According to RPBE ΔSCF on r2SCAN+rVV10 geometries, a surface Ru atom (bonded to O and 9 Ru, and to P of the adsorbate; 1.0 Å below the adsorbate-free surface's top heavy atom; one of 2 alike) beside reacted PH3 (split into PH2 (on Ru) and H (on Ru)) on Ru(0001), with a quarter layer of O in hcp hollows (2×2) (coverage 0.99 per nm²) (remark: its lab check passed, but had no case like this; other products may be lower) has a Ru 3d5/2 BE (vs. EF, one-point calibration to experiment) of 280.04 eV and a ΔEB(Ru 3d5/2) relative to the substrate line of 0.05 eV.